## rhombohedral nickel subsulphide(0001) surface, slab thickness = 4.8 Å
PBE results
density of states N(E) averaged over approximately E_F ± 0.2 eV: 1.277 states/eV per atom